DFT results

According to r2SCAN meta-GGA, the (001) surface of YVSi in P4/nmm has a work function of 2.68 eV.
At the r2SCAN meta-GGA level, KPdPb(101) in Pnma shows a work function of 2.27 eV.
At the DFT (PBE) level, the (10-11) surface of ThAl2 in P6/mmm shows a work function of 3.96 eV.
At the r2SCAN+rVV10 level, the (111) surface of AuIn2 in Fm-3m shows a work function of 4.19 eV.
According to r2SCAN meta-GGA, PtAg2(0001) in P-3m1 has a work function of 4.70 eV.
According to DFT (PBE), γ-titanium monoaluminide(100) in P4/mmm has a work function of 4.30 eV.
At the r2SCAN meta-GGA level, BaLuCu4(0001) in P6/mmm shows a work function of 1.85 eV.
According to DFT (PBE), LaRuSi(001) in P4/nmm has a work function of 2.30 eV.
At the r2SCAN meta-GGA level, Mg2Au(001) in Pnma shows a work function of 3.70 eV.
According to r2SCAN meta-GGA, the (001) surface of Th2VN3 in Immm has a work function of 1.89 eV.
According to r2SCAN+rVV10, LuRu(110) in Pm-3m has a work function of 4.07 eV.
At the DFT (PBE) level, the (0001) surface of KPa4Sb5 in R-3m shows a work function of 1.26 eV.
According to DFT (PBE), Ir2BeSi(110) in Fm-3m has a work function of 5.26 eV.
At the r2SCAN+rVV10 level, the (110) surface of LiPt2Al in Fm-3m shows a work function of 4.52 eV.
According to r2SCAN+rVV10, tungsten(VI) sulfide(100) in P2_1/m has a work function of 5.81 eV.
At the r2SCAN+rVV10 level, LaLuGe(001) in P4/nmm shows a work function of 2.62 eV.
At the r2SCAN meta-GGA level, the (10-10) surface of Hf2Pt5Au in P-62m shows a work function of 4.92 eV.
At the DFT (PBE) level, LaRu2B2(101) in Fddd shows a work function of 3.53 eV.
According to DFT (PBE), the (10-11) surface of β-USi2 in P6/mmm has a work function of 3.97 eV. In the lab, USi2 (phase not stated) shows a work function of 3 eV (thermionic emission).
At the r2SCAN meta-GGA level, Ca3Cu2Si2(001) in Immm shows a work function of 2.35 eV.
At the r2SCAN+rVV10 level, the (10-12) surface of Hf2HgC in P63/mmc shows a work function of 3.72 eV.
At the r2SCAN+rVV10 level, SrNi2Ge2(101) in I4/mmm (spin polarisation off) shows a work function of 4.43 eV.
At the DFT (PBE) level, TiIr(001) in Cmcm shows a work function of 4.39 eV.
At the r2SCAN meta-GGA level, the (001) surface of AcNiGe in P4/nmm (no spin) shows a work function of 2.28 eV.